Computed values

| Formula | Case | Theory | Remark | log10(k_reverse [s⁻¹]) at 125 °C, incl. ZPE | log10(k_reverse [s⁻¹]) at 400 °C, incl. ZPE |
|---|---|---|---|---|---|
| dangling bond on an O atom bonded to one Si, near the interface between SiO₂ and Si(001), model 3 | 5.3 Å into the amorphous SiO2 from interface 1, total charge 0, reaction: O-H + H′2 → O-H′ + HH′ | HISS + transition-state theory with a kT/h prefactor | one path at one site in one model; the products have a lower arrangement; the same calculation in HSE06 missed its lab check | -25.9 | -9.8 |